Calculated properties

Q: What does LAK on r2SCAN geometries give for a Ga atom (bonded to 4 O; 3.12 Å from the defect) at an O vacancy with one H 2.3 Å away (charge -1; as H on metal; the missing O was bonded to 2 Ga and 1 Zn; the metals nearest to the vacant site are Zn at 1.2 Å, Ga at 1.7 Å, Ga at 2.5 Å, Ga at 3.0 Å and Ga at 3.1 Å) in amorphous gallium zinc oxide with an atomic Ga:Zn ratio of 2:1 (remark: such values missed their lab check; a learned potential made the glass; metals trap two of the electrons)?
A: The ⁷¹Ga quadrupole coupling C_Q (eQV_zz/h) is 16.4 MHz.

Task: estimate the rev-vdW-DF2 result for an ordered monolayer of the carboxylic acid C12H24O3 (R-COOH → RCOO* + ½ H2, R = 11-hydroxyundecyl) on clean Ir(111) single-crystal surface (remark: this kind of calculation missed its lab check).
Answer: grafting density σ with minimum energy per molecule (σ = 3.93, 4.49 or 5.24) 4.49 molecules/nm²

Q: What does binary-encounter-Bethe (BEB) theory on Hartree-Fock orbitals with an ωB97M-V threshold give for gaseous PdOBr (name: bromooxopalladium) (remark: not checked against measurements; its ionization threshold is unsure)?
A: The total electron impact ionisation cross-section at 10 eV is 0.0163 Å².

Q: What does rev-vdW-DF2 give for solid Fe(C5H3BrI)(C5H5) (C5H3BrI has SMILES Brc1c[cH-]cc1I) (molecular crystal, space group P212121, 4 formula units per primitive cell) (remark: this method missed its lab check on differences between like compounds)?
A: The ΔZPE of sublimation is -1.2 kJ mol⁻¹.

Task: estimate the ωB97M-V//r2SCAN+rVV10 result for ZrCl4 adsorbed on Si(111), with one F on each top Si atom (coverage 0.87 per nm², reacted: split into ZrFCl3 (with F from the surface, on F) and Cl (on Si), 1 Zr-Cl bond opened) (remark: not checked against measurements; an idealized termination; other products may be lower).
Answer: ΔE_ads, reactive, from the gas phase (exothermic < 0) -0.62 eV

Task: estimate the rev-vdW-DF2 result for SiH3Cl adsorbed on Si-terminated Mo3Si(110) precovered with 3.0 CO per nm² (1.35 nm² cell) (remark: this method missed its lab check on clean surfaces).
Answer: Ead (negative = bound) -1.52 eV and weakening of adsorption relative to the clean surface (positive if weaker) 0.05 eV

Q: What does B3LYP-D4/C-PCM give for the second transition state in the aqueous cleavage of the Si-O bond of Si(CH3)(OH)2-OSiH3 (a cluster model of a low-k organosilicate) by F⁻ (2 further explicit waters, etchant at 1 mol/L, associative path; at this point: Si-O breaks)?
A: The length of the Si–O bond to the leaving group is 2.293 angstrom and the imaginary frequency magnitude is 168 cm^-1.

Q: What does PBEsol on r2SCAN geometries give for an extra Ir atom in amorphous Y2Si2O7 (charge +3, Fermi level at mid-gap, mean over cells' lowest sites) (remark: not checked against measurements; a learned potential made the glass; the glass settled further in some cells)?
A: The solution energy referenced to bulk Ir is 4.95 eV and the E_sol (ref. free Ir atom) is -3.42 eV.

Q: What does HSE give for the Te-Si pair (Te(P)–Si(Ga)) in zinc-blende gallium phosphide (charge +1, spin 1/2, about C3v symmetry, nucleus: P with 1 Si at 2.24 Å and 3 Ga at 2.37 to 2.39 Å, 2.24 Å from the atom with the most spin, mean of 3 alike) (remark: this charge is never the stable one; the isotropic part lacks core polarization)?
A: The ³¹P Fermi contact hyperfine constant is 198 MHz and the anisotropic part of the ³¹P hyperfine tensor, (A∥ − a_iso)/2 is 5.56 MHz.

Task: estimate the transition-state theory on rev-vdW-DF2//r2SCAN+rVV10 result for the etch step (*N)(*O)2SiF + HCl(g) → (*N)(*O)SiClF + *OH (HCl breaking the Si-O back bond) on a-Si2N2O with coverages of 1.7 nm⁻² for NH2, 3.4 nm⁻² for OH and 3.4 nm⁻² for NH (at the Si that starts bonded to F at 1.59, O at 1.62, O at 1.62 and N at 1.70 Å, whose 1.62 Å bond breaks, 1.18 nm² cell) (remark: r2SCAN+rVV10 missed its lab check on barriers; its edge-sharing tetrahedra may be unusually reactive; one patch of a glass that a learned potential made; one site of one small amorphous model; the surface is metastable, as it has a lower form).
Answer: log10 of the rate of passage through the TS in s⁻¹ per free site from the gas-phase reactant at 1 Torr and 25 °C -9.9, log10 of the rate of passage through the TS in s⁻¹ per free site from the gas-phase reactant at 1 Torr and 250 °C -4.8 and log10 of the rate of passage through the TS in s⁻¹ per free site from the gas-phase reactant at 1 Torr and 600 °C -2.0

Q: What does r2SCAN on HSE06 geometries give for the Zn-Mg pair (Zn(Al)–Mg(Al)) in alpha-alumina (space group R-3c) (charge -1, spin 1/2, about C1 symmetry, nucleus: Zn with 6 O at 1.92 to 2.13 Å, part of the defect, 2.08 Å from the atom with the most spin) (remark: HSE06, which gave the structure, may spread the hole too far; the isotropic part lacks core polarization)?
A: The isotropic hyperfine coupling constant of ⁶⁷Zn is -45.3 MHz and the b(⁶⁷Zn) (hyperfine convention A∥ = a + 2b) is 15.8 MHz.

Task: estimate the r2SCAN+rVV10 on r2SCAN geometries result for an Ag atom dissolved interstitially in amorphous HfO2 (mean over cells' lowest sites) (remark: not checked against measurements; a learned potential made the glass; an electronic state is unsure).
Answer: (+/−) transition level above the valence band 3.18 eV

Task: estimate the r2SCAN+rVV10 result for the reaction Si-O + NH3 → Si-NH2 + H-O of one molecule with one Si-O bond in a-Hf2Si2O5N2 (at one 1.59 Å bond picked as typical, with the attacked Si bonded to 4 O, and the leaving O to 1 Si and 1 Hf at an angle of 129° to the bond, in the product) (remark: a learned potential made the glass; other bonds change too).
Answer: Si–O distance (attacked atom to leaving atom) 3.98 angstrom, Si–N distance (attacked atom to the molecule's N) 1.72 angstrom, N(molecule)–H(transferred) distance 3.77 angstrom and d(O_leaving–H_transferred) 0.98 angstrom

Task: estimate the ωB97M-V/C-PCM//B3LYP-D4 result for the H2F3⁻-induced splitting of the Si–N bond of the water-solvated silicon nitride cluster Si(NHSiH3)(NH2)2-NHSiH3 (3 further explicit waters, etchant at 1 mol/L, associative path) (remark: this method missed its lab check).
Answer: G_rel of the 3rd intermediate (adduct, T = 25 °C, zero at isolated reactants) -46.3 kJ mol⁻¹, Gibbs free energy of the fourth intermediate (adduct) relative to the separated reactants at 25 °C -19.5 kJ mol⁻¹, Gibbs energy change from the isolated reactants to the fifth transition state (H transfer) at 25 °C -5.1 kJ mol⁻¹, ΔG(INT5, adduct) at 25 °C relative to separated reactants -19.0 kJ mol⁻¹, TS6 Gibbs energy vs. free reactants (Si-N bond rupture, 25 °C) -12.3 kJ mol⁻¹ and relative free energy of the product complex (PC) at 25 °C, with the sum of the isolated reactants set to zero -58.5 kJ mol⁻¹

Q: What does ωB97M-V/SMD//B3LYP-D4 give for the breaking of the Si-O bond in a cluster model of SiO2, Si(OSiH3)3-OSiH3, on reaction with H2PO4⁻ in the aqueous phase (3 further explicit waters, etchant at 1 mol/L, associative path) (remark: this method missed its lab check)?
A: The complexation free energy at 25 °C (reactant complex minus separated reactants) is 27.2 kJ mol⁻¹, the ΔG‡(TS1) vs. separated reactants (Si–O formation, 25 °C) is 52.4 kJ mol⁻¹, the Gibbs free energy of the intermediate (adduct) relative to the separated reactants at 25 °C is 34.7 kJ mol⁻¹, the ΔG(separated reactants → TS2) for Si–O bond cleavage with transfer of hydrogen at 25 °C is 59.7 kJ mol⁻¹ and the relative free energy of the product complex (PC) at 25 °C, with the sum of the isolated reactants set to zero is 19.5 kJ mol⁻¹.

Q: What does DFT-LDA give for HfO2 (Pca2₁) doped with Sn at 6.25% of the cation sublattice ((001) film at -2% biaxial strain, one quasi-random Hf30Sn2O64 cell, uniform polarization reversal with oxygen crossing the cation planes, through Pbcm) (remark: not checked against measurements)?
A: The energy barrier for polarization reversal is 141.1 meV per formula unit, the energy of the switched state relative to the initial state, with the dopant sites unchanged is 0.2 meV per formula unit and the spontaneous polarisation along c, taken as half the switched charge is 68.1 μC/cm2.

Task: estimate the r²SCAN result for an O atom (neighbours Ga at 1.82 Å (which has 4 O), Ga at 1.84 Å (5 O), Ga at 2.31 Å (5 O); 3.41 Å from the defect) at an O vacancy holding one H (charge +1; as H on metal; the missing O was bonded to 3 Ga; nearest metals Ga at 1.6 Å, Ga at 1.9 Å, Ga at 2.3 Å, Ga at 3.2 Å and Ga at 3.6 Å) in amorphous gallium zinc oxide with an atomic Ga:Zn ratio of 5:1 (remark: such values missed their lab check; a learned potential made the glass; includes a lasting rearrangement of the glass).
Answer: ¹⁷O C_Q 5.54 MHz and asymmetry ηQ of the quadrupole coupling tensor 0.44

Task: estimate the HISS result for B on Mg's site in MgO (space group Fm-3m) (net spin 0 μB at charge +1 and 1 μB at charge 0) (remark: such values missed their lab check).
Answer: vertical photoionization energy for electron emission from charge state 0 3.60 eV and Eem for hole capture at q = 0 (vertical, if radiative) 4.21 eV

Q: What does r2SCAN-D4//ωB97X-D3(BJ) give for the gas-phase dissociative ionization e⁻ + Hf(NMe2)3(OSiH3) → Hf(NMe2)2(OSiH3) + NMe2⁺ (rearranged) + 2 e⁻ (remark: not checked against measurements)?
A: The thermodynamic threshold (T = 0 K) is 9.84 eV.

Q: What does PBEsol ΔSCF on HSE06 geometries give for an O atom (bonded to 1 Ga at 1.85 Å, 1 Zn at 1.89 Å and 1 In at 2.19 Å; 3.6 Å from the defect's centre; 1.7 Å into the amorphous In3GaZn2O8 from the interface) at an In vacancy with added H (charge -2; 2.3 Å into the amorphous In3GaZn2O8 from the interface) in a stack of amorphous In3GaZn2O8 with an amorphous Al2O3 overlayer (remark: atoms' shifts narrowly missed their lab check; one small model of the interface; includes a wider rearrangement of the stack; atoms move off their sites)?
A: The O 1s binding energy shift with respect to the same atom without the defect is -0.11 eV, the contribution of initial-state effects to the oxygen 1s XPS shift compared with the same atom without the defect is -0.03 eV and the ΔEB^final(O 1s), screening term only, vs. the same atom without the defect is -0.08 eV.

Task: estimate the r2SCAN+rVV10//rev-vdW-DF2 result for the reaction Rh(EtCp)(chd)* → Rh(chd)* + (EtCp)* on Rh(111) precovered with 7.6 CO per nm² (1.57 nm² cell, chd: 1,3-cyclohexadiene) (remark: the same calculation in rev-vdW-DF2 missed its lab check on clean surfaces' barriers; a lower path may have been missed; DFT didn't follow the whole path; the slab's lower magnetic state isn't used).
Answer: ETS − EIS, with the adsorbed reactant as initial state 0.27 eV

Q: What does HSE give for chlorine interstitial (Cl_i) in a-In-Ga-Zn-O with In:Ga:Zn = 2:3:1 (at a site where it rests at charge -1 as a chloride ion, with Cl bonded to In at 2.57 Å, In at 2.65 Å, In at 2.76 Å, Fermi level at the conduction band minimum, against ½Cl2) (remark: a learned potential made the glass; not checked against measurements; one site in one model)?
A: The formation energy of the defect in the -1 charge state is -0.85 eV.

Task: estimate the r2SCAN+rVV10 result for diamond(100)-(2×1), with one H on each dimer atom, after replacing 1.0 H per nm² by Br (1.01 nm² cell).
Answer: average Bader charge on added Br atoms coordinated to 1 C -0.22 e and d_Br-C (avg.), added Br bound to 1 C 2.005 angstrom

Task: estimate the ωB97M-V/SMD//B3LYP-D4 with no outer waters result for aqueous [Bi(C2H6NO)(C2H8NO)(H2O)4]³⁺ (distorted pentagonal bipyramidal, singlet, ligand bound by 1 alcohol O, 1 alcohol OH and 1 amine N, protonated at amine N and coordinated alcohol O; ligand, in any protonation state: ethanolamine).
Answer: Bi–O Wiberg bond order to the ligand's alcohol group 0.60, Bi–ligand Wiberg bond order (amine N donor) 0.44, WBI(Bi–OH), ligand alcohol 0.17, lowest Wiberg index between bismuth and an aqua ligand 0.14 and max. WBI(Bi–OH2) 0.24

Q: What does B2GP-PLYP-D3(BJ)//ωB97X-D3(BJ) give for gaseous TeCl(NEt2) (name: chloro(diethylamido)tellurium) (remark: not checked against measurements)?
A: The vertical ionization energy is 8.04 eV, the E(neutral) − E(anion) with both at the neutral equilibrium geometry is 0.15 eV, the adiabatic electron affinity (AEA) is 1.48 eV and the vertical photodetachment energy of the anion is 2.78 eV.

Task: estimate the LAK on r2SCAN geometries result for an O atom (bonded to 2 In and 2 Ga at 1.95 to 2.31 Å) in amorphous indium gallium oxide with an atomic In:Ga ratio of 2:1 (defect-free, quenched sample 5) (remark: such values missed their lab check; a learned potential made the glass).
Answer: ¹⁷O C_Q 3.03 MHz

Task: estimate the rev-vdW-DF2 on r2SCAN+rVV10 geometries result for the reaction W-O + HBr → W-Br + H-O of one molecule with one W-O bond in a-WO3 (at one 1.76 Å bond picked for a low product, with the attacked W bonded to 5 O, and the leaving O to 2 W at an angle of 126° to the bond) (remark: the same calculation in r2SCAN+rVV10 missed its lab check on reaction energies; a learned potential made the glass; its cells are open ones, with large voids; the search is unsure in glasses with a metal; the molecule splits at another bond first).
Answer: ΔEr with respect to the isolated gas molecule and the empty glass host (exothermic if < 0) -1.19 eV

Q: What does HSE give for Al on Ge's site next to P on Ge's site in alpha-quartz GeO2 (space group P3121) (in its lowest form at each charge) (remark: not checked against measurements)?
A: The formation energy change ΔE_form of the defect in charge state 0 for a -1.5% hydrostatic change in cell volume is -18 meV, the formation energy change ΔE_form of the defect in charge state 0 for a +1.5% hydrostatic change in cell volume is 16 meV, the strain-induced shift in formation energy under -2% in-plane biaxial strain on (001), charge state q = 0 is -14 meV, the strain-induced shift in formation energy under +2% in-plane biaxial strain on (001), charge state q = 0 is 10 meV, the ΔE_form (-1% strain, uniaxial stress ∥ [100], q = 0, most stable orientation) is -18 meV and the ΔE_form (+1% strain, uniaxial stress ∥ [100], q = 0, most stable orientation) is -15 meV.

Task: estimate the HSE result for a substitutional Au impurity at the Si site in low quartz (silica) (in its lowest form at each charge) (remark: the supercell may bias an open shell's anisotropy; not checked against measurements).
Answer: ∂E^f/∂ε_biax, (001) plane, tensile ε > 0, q = +1, EF = VBM -14 meV/%, dE_f/dε for uniaxial stress ∥ [100] (ε > 0 in tension, q = +1, EF = E_VBM, min. over orientations) -30 meV/% and maximum strain derivative of the defect formation energy over orientations, uniaxial tension along [100], charge state +1, Fermi level at the VBM 33 meV/%

Task: estimate the HISS result for N at an interstitial site in HZO (HfZrO4) (space group Pc) (net spin 1 μB at charge -2 and 0 μB at charge -3) (remark: one charge is never the lowest (negative U); the same atoms are lower as another defect; such values missed their lab check).
Answer: PL FWHM (0 K, electron capture, initial charge -2) 0.61 eV

Q: What does ωB97M-V/SMD//B3LYP-D4 give for the second transition state of Si-N bond rupture in the wet etching of SiCN by aqueous H2PO4⁻ (cluster model Si(CH2SiH3)(OH)2-NHSiH3) (3 further explicit waters, etchant at 1 mol/L, associative path; at this point: Si-N breaks)?
A: The WBI(Si–N_leaving) is 0.16, the intrinsic atomic orbital partial charge on the central silicon atom is 1.78 e and the IAO charge q(N) of the leaving atom is -0.98 e.

Task: estimate the PBEsol ΔSCF on r2SCAN geometries result for a substitutional Tc impurity at the Zr site in baddeleyite (zirconia) (charge +3, atom: Zr with 7 O at 2.04 to 2.34 Å, 4.0 Å from the defect) (remark: such values missed their lab check, which had only other elements).
Answer: Zr 3d XPS chemical shift relative to the defect-free host 0.67 eV